ScNaGeBr3Cl3 (P1, triclinic) | LAK | orientationally averaged effective hole mass (harmonic average): 1.304 m_0
ZnCdMg2S4 (P-42m, tetragonal) | r²SCAN | orientationally averaged effective hole mass (harmonic average): 0.559 m_0 | maximum phonon frequency at Γ (simulation cell): 347.8 cm⁻¹ | mixing enthalpy with respect to P-43m Mg3ZnS4 and P-43m Cd3ZnS4: 0.282 meV per atom
Pb4S3Se (Pmmm, orthorhombic) | MS-PBEl (remark: doubtful) | orientationally averaged effective hole mass (harmonic average): 0.134 m_0
Na3HF2 (Immm) | PBEsol (remark: doubtful) | orientationally averaged effective hole mass (harmonic average): 3.358 m_0